Calculated properties

amorphous In-Ga-Zn-O (In:Ga:Zn = 3:2:1), O atom (bonded to 3 In; to 4 In without the defect; 3.00 Å from the defect) at an O vacancy with one H 2.3 Å away (charge -1; as H on metal; the missing O was bonded to 2 In and 2 Ga; the metals nearest to the vacant site are In at 1.8 Å, Ga at 2.2 Å, In at 2.4 Å, Ga at 2.4 Å and In at 2.8 Å) / r2SCAN (remark: not checked against measurements; a learned potential made the glass; metals trap two of the electrons, and in HSE06 such forms are almost never as stable as charge +1; without the cell's charged background, about 0.2 eV higher per unit of positive charge; with the core hole its sign may differ) / O 1s binding energy shift without final-state effects, relative to the O average in the defect-free film: 0.02 eV / initial-state contribution to the O 1s binding energy shift, referenced to the same atom with no defect present: 0.16 eV
amorphous In-Ga-Zn-O (In:Ga:Zn = 2:1:3), O atom (bonded to 4 Zn; 3.03 Å from the defect) at interstitial H (charge +1; as a hydroxyl; nearest metals Ga at 2.4 Å, In at 2.5 Å, Zn at 2.6 Å, Zn at 2.7 Å and In at 3.2 Å) / r2SCAN (remark: not checked against measurements; a learned potential made the glass; includes a lasting rearrangement of the glass; without the cell's charged background, about 0.2 eV higher per unit of positive charge; with the core hole its sign may differ) / O 1s binding energy shift without final-state effects, relative to the O average in the defect-free film: 0.17 eV / initial-state contribution to the O 1s binding energy shift, referenced to the same atom with no defect present: 0.22 eV
amorphous In-Ga-Zn-O (In:Ga:Zn = 3:1:1), O atom (bonded to 1 In and 3 Zn; 3.20 Å from the defect) at an O vacancy (charge 0; the missing O was bonded to 2 In and 2 Zn; nearest metals Zn at 1.6 Å, Zn at 1.8 Å, In at 1.8 Å, In at 2.5 Å and Zn at 3.7 Å) / r2SCAN (remark: not checked against measurements; a learned potential made the glass; with the core hole its sign may differ) / O 1s binding energy shift without final-state effects, relative to the O average in the defect-free film: 0.51 eV / initial-state contribution to the O 1s binding energy shift, referenced to the same atom with no defect present: -0.04 eV
amorphous InGaZnO4 with a low mass density of 4.75 g cm⁻³, O atom (bonded to 1 In and 2 Ga; 3.83 Å from the defect) at interstitial H (charge -1; as a hydroxyl; nearest metals In at 2.5 Å, Zn at 2.7 Å, Zn at 2.7 Å, In at 3.6 Å and Ga at 3.6 Å) / r2SCAN (remark: not checked against measurements; a learned potential made the glass; metals trap two of the electrons, and in HSE06 such forms are almost never as stable as charge +1; without the cell's charged background, about 0.2 eV higher per unit of positive charge; with the core hole its sign may differ) / O 1s binding energy shift without final-state effects, relative to the O average in the defect-free film: -0.18 eV / initial-state contribution to the O 1s binding energy shift, referenced to the same atom with no defect present: -0.04 eV
non-crystalline In-Ga oxide of metal composition In:Ga = 1:2, O atom (bonded to 1 In and 2 Ga; 3.51 Å from the defect) (the lower in shift of 2 such) at an O vacancy (charge +2; the missing O was bonded to 2 In and 1 Ga; nearest metals In at 1.6 Å, Ga at 2.6 Å, In at 2.6 Å, Ga at 3.1 Å and Ga at 3.6 Å) / r2SCAN (remark: not checked against measurements; a learned potential made the glass; includes a lasting rearrangement of the glass; without the cell's charged background, about 0.2 eV higher per unit of positive charge; with the core hole its sign may differ) / O 1s binding energy shift without final-state effects, relative to the O average in the defect-free film: -0.82 eV / initial-state contribution to the O 1s binding energy shift, referenced to the same atom with no defect present: 0.04 eV
amorphous In-Ga-Zn-O (In:Ga:Zn = 1:4:1), O atom (bonded to 3 Ga; 2.89 Å from the defect) at an O vacancy (charge +2; the missing O was bonded to 1 In, 2 Ga and 1 Zn; nearest metals Ga at 1.9 Å, Zn at 2.2 Å, In at 2.3 Å, Ga at 2.4 Å and Ga at 3.5 Å) / r2SCAN (remark: not checked against measurements; a learned potential made the glass; includes a lasting rearrangement of the glass; without the cell's charged background, about 0.2 eV higher per unit of positive charge; with the core hole its sign may differ) / O 1s binding energy shift without final-state effects, relative to the O average in the defect-free film: 0.28 eV / initial-state contribution to the O 1s binding energy shift, referenced to the same atom with no defect present: 0.20 eV
non-crystalline Ga-Zn oxide of metal composition Ga:Zn = 1:2, O vacancy holding two H (charge +2) / r2SCAN (remark: not checked against measurements; a learned potential made the glass; without the cell's charged background, about 0.2 eV higher per unit of positive charge; with the core hole its sign may differ; some sites include a lasting rearrangement of the glass) / site-averaged initial-state chemical shift of the O 1s binding energy (mean for O up to 4 Å from the defect, OH groups excluded, relative to their own defect-free values, 7 defect sites): 0.16 eV / initial-state O 1s binding energy shift (averaged over non-hydroxyl O within 4 Å of the defect, relative to the same atoms in the defect-free structure, minimum of 7 sites): 0.07 eV / initial-state O 1s BE shift (avg. over non-OH O within 4 Å of the defect vs. same atoms without it, max. of 7 sites): 0.28 eV
amorphous In-Ga-Zn oxide (In:Ga:Zn = 2:1:2), O atom (bonded to 1 In and 3 Zn; to 2 In and 1 Zn without the defect; 2.48 Å from the defect) at an O vacancy with one H 3.5 Å away (charge -1; as H on metal; the missing O was bonded to 2 In and 1 Zn; the metals nearest to the vacant site are In at 1.6 Å, Zn at 1.7 Å, Zn at 1.8 Å, In at 3.6 Å and Zn at 4.0 Å) / r2SCAN (remark: not checked against measurements; a learned potential made the glass; metals trap two of the electrons, and in HSE06 such forms are almost never as stable as charge +1; without the cell's charged background, about 0.2 eV higher per unit of positive charge; with the core hole its sign may differ) / O 1s binding energy shift without final-state effects, relative to the O average in the defect-free film: -0.42 eV / initial-state contribution to the O 1s binding energy shift, referenced to the same atom with no defect present: -0.19 eV
amorphous In-Ga oxide (In:Ga = 1:5), O atom (bonded to 3 Ga; 3.98 Å from the defect) at interstitial H (charge -1; as a hydroxyl; nearest metals Ga at 2.4 Å, Ga at 2.5 Å, In at 2.6 Å, Ga at 3.0 Å and Ga at 3.1 Å) / r2SCAN (remark: not checked against measurements; a learned potential made the glass; metals trap two of the electrons, and in HSE06 such forms are almost never as stable as charge +1; without the cell's charged background, about 0.2 eV higher per unit of positive charge; with the core hole its sign may differ) / O 1s binding energy shift without final-state effects, relative to the O average in the defect-free film: 0.32 eV / initial-state contribution to the O 1s binding energy shift, referenced to the same atom with no defect present: -0.04 eV
non-crystalline Ga-Zn oxide of metal composition Ga:Zn = 1:1, O atom (bonded to 1 Ga and 3 Zn; 3.30 Å from the defect) at an O vacancy holding one H (charge -1; as H on metal; the missing O was bonded to 1 Ga and 2 Zn; nearest metals Zn at 1.5 Å, Zn at 2.1 Å, Ga at 2.7 Å, Ga at 2.9 Å and Ga at 3.4 Å) / r2SCAN (remark: not checked against measurements; a learned potential made the glass; metals trap two of the electrons; without the cell's charged background, about 0.2 eV higher per unit of positive charge; with the core hole its sign may differ) / O 1s binding energy shift without final-state effects, relative to the O average in the defect-free film: 0.12 eV / initial-state contribution to the O 1s binding energy shift, referenced to the same atom with no defect present: 0.17 eV
amorphous Ga-Zn oxide (Ga:Zn = 1:5), O atom (bonded to 4 Zn; to 5 Zn without the defect; 3.57 Å from the defect) at an O vacancy holding two H (charge 0; as two H on metals; the missing O was bonded to 1 Ga and 3 Zn; nearest metals Ga at 1.6 Å, Zn at 2.1 Å, Zn at 2.2 Å, Zn at 3.0 Å and Zn at 3.5 Å) / r2SCAN (remark: not checked against measurements; a learned potential made the glass; includes a lasting rearrangement of the glass; with the core hole its sign may differ) / O 1s binding energy shift without final-state effects, relative to the O average in the defect-free film: -0.59 eV / initial-state contribution to the O 1s binding energy shift, referenced to the same atom with no defect present: -0.10 eV
amorphous In-Ga-Zn-O (In:Ga:Zn = 4:2:3), O atom (bonded to 2 In and 2 Zn; 2.87 Å from the defect) at an O vacancy with one H 3.5 Å away (charge -1; as H on metal; the missing O was bonded to 3 In and 1 Zn; the metals nearest to the vacant site are In at 1.9 Å, In at 2.2 Å, In at 2.2 Å, In at 2.4 Å and Zn at 2.9 Å) / r2SCAN (remark: not checked against measurements; a learned potential made the glass; it may ionize in a larger cell; metals trap two of the electrons, and in HSE06 such forms are almost never as stable as charge +1; without the cell's charged background, about 0.2 eV higher per unit of positive charge; with the core hole its sign may differ) / O 1s binding energy shift without final-state effects, relative to the O average in the defect-free film: -0.42 eV / initial-state contribution to the O 1s binding energy shift, referenced to the same atom with no defect present: -0.15 eV
amorphous In-Ga-Zn-O (In:Ga:Zn = 5:1:6), O atom (bonded to 1 In and 3 Zn; 3.48 Å from the defect) at an O vacancy (charge +2; the missing O was bonded to 1 In, 1 Ga and 2 Zn; nearest metals Zn at 1.9 Å, Zn at 2.2 Å, Ga at 2.4 Å, In at 2.6 Å and Zn at 3.1 Å) / r2SCAN (remark: not checked against measurements; a learned potential made the glass; without the cell's charged background, about 0.2 eV higher per unit of positive charge; with the core hole its sign may differ) / O 1s binding energy shift without final-state effects, relative to the O average in the defect-free film: -0.01 eV / initial-state contribution to the O 1s binding energy shift, referenced to the same atom with no defect present: -0.13 eV
non-crystalline Ga-Zn oxide of metal composition Ga:Zn = 5:1, O atom (bonded to 4 Ga; to 3 Ga without the defect; 3.95 Å from the defect) at an O vacancy holding one H (charge -1; as H on metal; the missing O was bonded to 3 Ga; nearest metals Ga at 1.9 Å, Ga at 2.0 Å, Ga at 2.5 Å, Ga at 2.9 Å and Zn at 3.0 Å) / r2SCAN (remark: not checked against measurements; a learned potential made the glass; metals trap two of the electrons; includes a lasting rearrangement of the glass; without the cell's charged background, about 0.2 eV higher per unit of positive charge; with the core hole its sign may differ) / O 1s binding energy shift without final-state effects, relative to the O average in the defect-free film: -0.28 eV / initial-state contribution to the O 1s binding energy shift, referenced to the same atom with no defect present: -0.28 eV
amorphous In-Ga-Zn-O (In:Ga:Zn = 4:1:1), O atom (bonded to 2 In and 1 Ga; 3.48 Å from the defect) at interstitial H (charge +1; as a hydroxyl; nearest metals Ga at 2.3 Å, Ga at 2.6 Å, In at 2.7 Å, Zn at 3.2 Å and In at 3.2 Å) / r2SCAN (remark: not checked against measurements; a learned potential made the glass; without the cell's charged background, about 0.2 eV higher per unit of positive charge; with the core hole its sign may differ) / O 1s binding energy shift without final-state effects, relative to the O average in the defect-free film: -0.30 eV / initial-state contribution to the O 1s binding energy shift, referenced to the same atom with no defect present: -0.12 eV
amorphous In-Ga-Zn oxide (In:Ga:Zn = 1:3:6), O atom (bonded to 1 Ga and 3 Zn; 3.86 Å from the defect) at interstitial H (charge -1; as H on metal; nearest metals Zn at 1.6 Å, Zn at 1.8 Å, Ga at 2.5 Å, Zn at 3.1 Å and Zn at 3.3 Å) / r2SCAN (remark: not checked against measurements; a learned potential made the glass; usually not the lowest form at this charge; without the cell's charged background, about 0.2 eV higher per unit of positive charge; with the core hole its sign may differ) / O 1s binding energy shift without final-state effects, relative to the O average in the defect-free film: 0.05 eV / initial-state contribution to the O 1s binding energy shift, referenced to the same atom with no defect present: 0.02 eV
non-crystalline In-Ga oxide of metal composition In:Ga = 3:1, O atom (bonded to 3 In; 1.93 Å from the defect) at interstitial H (charge +1; as a hydroxyl; nearest metals Ga at 2.4 Å, In at 2.6 Å, In at 2.7 Å, In at 2.8 Å and In at 3.1 Å) / r2SCAN (remark: not checked against measurements; a learned potential made the glass; without the cell's charged background, about 0.2 eV higher per unit of positive charge; with the core hole its sign may differ) / O 1s binding energy shift without final-state effects, relative to the O average in the defect-free film: -0.43 eV / initial-state contribution to the O 1s binding energy shift, referenced to the same atom with no defect present: 0.30 eV
non-crystalline In-Zn oxide of metal composition In:Zn = 1:1, O atom (bonded to 4 In; 3.53 Å from the defect) at interstitial H (charge -1; as H on metal; nearest metals Zn at 1.7 Å, In at 1.9 Å, Zn at 2.9 Å, Zn at 3.3 Å and Zn at 3.4 Å) / r2SCAN (remark: not checked against measurements; a learned potential made the glass; usually not the lowest form at this charge; includes a lasting rearrangement of the glass; without the cell's charged background, about 0.2 eV higher per unit of positive charge; with the core hole its sign may differ) / O 1s binding energy shift without final-state effects, relative to the O average in the defect-free film: 0.19 eV / initial-state contribution to the O 1s binding energy shift, referenced to the same atom with no defect present: 0.06 eV
amorphous In-Ga-Zn-O (In:Ga:Zn = 2:1:1), O atom (bonded to 1 In, 2 Ga and 1 Zn; to 2 In and 2 Ga without the defect; 2.81 Å from the defect) at two interstitial H from a split H2 (charge 0; as one H on metal and a hydroxyl; the metals nearest to either H are In at 1.7 Å, Zn at 2.5 Å, Ga at 2.6 Å, In at 2.6 Å and Ga at 3.0 Å) / r2SCAN (remark: not checked against measurements; a learned potential made the glass; the structure isn't a minimum in HSE06; with the core hole its sign may differ) / O 1s binding energy shift without final-state effects, relative to the O average in the defect-free film: -0.17 eV / initial-state contribution to the O 1s binding energy shift, referenced to the same atom with no defect present: -0.51 eV
non-crystalline In-Zn oxide of metal composition In:Zn = 1:3, O atom (bonded to 1 In and 3 Zn; 3.15 Å from the defect) at an O vacancy holding one H (charge +1; as H on metal; the missing O was bonded to 4 Zn; nearest metals Zn at 1.9 Å, Zn at 2.0 Å, Zn at 2.0 Å, Zn at 3.0 Å and Zn at 3.5 Å) / r2SCAN (remark: not checked against measurements; a learned potential made the glass; without the cell's charged background, about 0.2 eV higher per unit of positive charge; with the core hole its sign may differ) / O 1s binding energy shift without final-state effects, relative to the O average in the defect-free film: -0.48 eV / initial-state contribution to the O 1s binding energy shift, referenced to the same atom with no defect present: -0.04 eV
non-crystalline In-Zn oxide of metal composition In:Zn = 2:1, O atom (bonded to 1 In and 3 Zn; 3.44 Å from the defect) at an O vacancy (charge +2; the missing O was bonded to 3 In; nearest metals In at 2.0 Å, In at 2.3 Å, Zn at 3.3 Å, In at 3.3 Å and In at 3.6 Å) / r2SCAN (remark: not checked against measurements; a learned potential made the glass; the structure isn't a minimum in HSE06; includes a lasting rearrangement of the glass; without the cell's charged background, about 0.2 eV higher per unit of positive charge; with the core hole its sign may differ) / O 1s binding energy shift without final-state effects, relative to the O average in the defect-free film: 0.36 eV / initial-state contribution to the O 1s binding energy shift, referenced to the same atom with no defect present: -0.09 eV
non-crystalline In-Zn oxide of metal composition In:Zn = 5:1, O atom (neighbours Zn at 1.99 Å (which has 4 O), In at 2.10 Å (5 O), In at 2.20 Å (5 O), In at 2.38 Å (5 O); 3.97 Å from the defect) at an O vacancy (charge +2; the missing O was bonded to 4 In; nearest metals In at 2.2 Å, In at 2.2 Å, In at 2.4 Å, In at 2.4 Å and In at 3.0 Å) / r2SCAN (remark: not checked against measurements; a learned potential made the glass; without the cell's charged background, about 0.2 eV higher per unit of positive charge; with the core hole its sign may differ) / O 1s binding energy shift without final-state effects, relative to the O average in the defect-free film: 0.75 eV / initial-state contribution to the O 1s binding energy shift, referenced to the same atom with no defect present: 0.46 eV
amorphous In-Ga-Zn-O (In:Ga:Zn = 10:1:1), O atom (bonded to 3 In and 1 Zn; 3.21 Å from the defect) at an O vacancy (charge 0; the missing O was bonded to 3 In and 1 Zn; nearest metals In at 2.1 Å, In at 2.1 Å, Zn at 2.6 Å, In at 2.9 Å and Zn at 3.7 Å) / r2SCAN (remark: not checked against measurements; a learned potential made the glass; with the core hole its sign may differ) / O 1s binding energy shift without final-state effects, relative to the O average in the defect-free film: 0.45 eV / initial-state contribution to the O 1s binding energy shift, referenced to the same atom with no defect present: 0.25 eV
amorphous In-Ga oxide (In:Ga = 1:1), O atom (bonded to 2 In and 1 Ga; 3.88 Å from the defect) at an O vacancy (charge 0; the missing O was bonded to 3 Ga; nearest metals Ga at 1.4 Å, Ga at 1.9 Å, Ga at 2.3 Å, In at 3.4 Å and Ga at 3.7 Å) / r2SCAN (remark: not checked against measurements; a learned potential made the glass; with the core hole its sign may differ) / O 1s binding energy shift without final-state effects, relative to the O average in the defect-free film: -0.44 eV / initial-state contribution to the O 1s binding energy shift, referenced to the same atom with no defect present: 0.02 eV
amorphous Ga2O3, O atom (bonded to 3 Ga; 3.24 Å from the defect) at an O vacancy (charge +2; the missing O was bonded to 3 Ga; nearest metals Ga at 2.4 Å, Ga at 2.5 Å, Ga at 2.7 Å, Ga at 3.1 Å and Ga at 3.7 Å) / r2SCAN (remark: not checked against measurements; a learned potential made the glass; includes a lasting rearrangement of the glass; without the cell's charged background, about 0.2 eV higher per unit of positive charge; with the core hole its sign may differ) / O 1s binding energy shift without final-state effects, relative to the O average in the defect-free film: 0.75 eV / initial-state contribution to the O 1s binding energy shift, referenced to the same atom with no defect present: 0.33 eV
amorphous In2O3, O atom (bonded to 3 In; 3.37 Å from the defect) at an O vacancy (charge 0; the missing O was bonded to 4 In; nearest metals In at 1.7 Å, In at 2.2 Å, In at 2.3 Å, In at 2.6 Å and In at 3.8 Å) / r2SCAN (remark: not checked against measurements; a learned potential made the glass; it may ionize in a larger cell; includes a lasting rearrangement of the glass; with the core hole its sign may differ) / O 1s binding energy shift without final-state effects, relative to the O average in the defect-free film: -0.33 eV / initial-state contribution to the O 1s binding energy shift, referenced to the same atom with no defect present: -0.05 eV
amorphous In-Ga-Zn-O (In:Ga:Zn = 1:1:2), O atom (bonded to 2 In and 2 Zn; 3.10 Å from the defect) at an O vacancy holding one H (charge -1; as H on metal; the missing O was bonded to 2 In and 2 Zn; nearest metals Zn at 1.9 Å, In at 2.1 Å, Zn at 2.7 Å, In at 3.0 Å and Ga at 3.2 Å) / r2SCAN (remark: not checked against measurements; a learned potential made the glass; metals trap two of the electrons, and in HSE06 such forms are almost never as stable as charge +1; without the cell's charged background, about 0.2 eV higher per unit of positive charge; with the core hole its sign may differ) / O 1s binding energy shift without final-state effects, relative to the O average in the defect-free film: 0.01 eV / initial-state contribution to the O 1s binding energy shift, referenced to the same atom with no defect present: 0.05 eV
non-crystalline In-Ga oxide of metal composition In:Ga = 2:1, O atom (bonded to 3 In and 1 Ga; 3.81 Å from the defect) at interstitial H (charge -1; as a hydroxyl; nearest metals In at 2.5 Å, Ga at 2.7 Å, In at 2.8 Å, In at 2.8 Å and Ga at 2.9 Å) / r2SCAN (remark: not checked against measurements; a learned potential made the glass; it may ionize in a larger cell; metals trap two of the electrons, and in HSE06 such forms are almost never as stable as charge +1; includes a lasting rearrangement of the glass; without the cell's charged background, about 0.2 eV higher per unit of positive charge; with the core hole its sign may differ) / O 1s binding energy shift without final-state effects, relative to the O average in the defect-free film: 0.29 eV / initial-state contribution to the O 1s binding energy shift, referenced to the same atom with no defect present: 0.10 eV
amorphous In-Ga-Zn oxide (In:Ga:Zn = 2:3:1), O atom (bonded to 1 In and 2 Ga; 2.78 Å from the defect) at an O vacancy (charge 0; the missing O was bonded to 1 In, 2 Ga and 1 Zn; nearest metals In at 1.6 Å, Ga at 1.7 Å, Ga at 2.3 Å, Zn at 2.8 Å and Ga at 3.4 Å) / r2SCAN (remark: not checked against measurements; a learned potential made the glass; with the core hole its sign may differ) / O 1s binding energy shift without final-state effects, relative to the O average in the defect-free film: -0.48 eV / initial-state contribution to the O 1s binding energy shift, referenced to the same atom with no defect present: 0.06 eV
non-crystalline Ga-Zn oxide of metal composition Ga:Zn = 2:1, O atom (bonded to 2 Ga and 1 Zn; 2.76 Å from the defect) at an O vacancy (charge 0; the missing O was bonded to 3 Ga; nearest metals Ga at 1.4 Å, Ga at 2.2 Å, Ga at 2.8 Å, Zn at 3.3 Å and Ga at 3.3 Å) / r2SCAN (remark: not checked against measurements; a learned potential made the glass; with the core hole its sign may differ) / O 1s binding energy shift without final-state effects, relative to the O average in the defect-free film: 0.03 eV / initial-state contribution to the O 1s binding energy shift, referenced to the same atom with no defect present: 0.30 eV
amorphous In-Ga-Zn-O (In:Ga:Zn = 1:1:4), O atom (bonded to 1 Ga and 2 Zn; 3.01 Å from the defect) at an O vacancy holding one H (charge +1; as H on metal; the missing O was bonded to 1 In and 2 Zn; nearest metals Zn at 1.7 Å, Zn at 1.7 Å, Zn at 2.8 Å, In at 3.0 Å and In at 3.3 Å) / r2SCAN (remark: not checked against measurements; a learned potential made the glass; includes a lasting rearrangement of the glass; without the cell's charged background, about 0.2 eV higher per unit of positive charge; with the core hole its sign may differ) / O 1s binding energy shift without final-state effects, relative to the O average in the defect-free film: -0.29 eV / initial-state contribution to the O 1s binding energy shift, referenced to the same atom with no defect present: -0.01 eV
amorphous In-Ga-Zn-O (In:Ga:Zn = 5:1:3), O atom (bonded to 2 In and 2 Zn; 3.28 Å from the defect) at an O vacancy (charge +2; the missing O was bonded to 1 In, 1 Ga and 1 Zn; nearest metals Ga at 1.8 Å, Zn at 2.1 Å, In at 2.4 Å, Zn at 3.3 Å and In at 3.4 Å) / r2SCAN (remark: not checked against measurements; a learned potential made the glass; without the cell's charged background, about 0.2 eV higher per unit of positive charge; with the core hole its sign may differ) / O 1s binding energy shift without final-state effects, relative to the O average in the defect-free film: -0.18 eV / initial-state contribution to the O 1s binding energy shift, referenced to the same atom with no defect present: 0.14 eV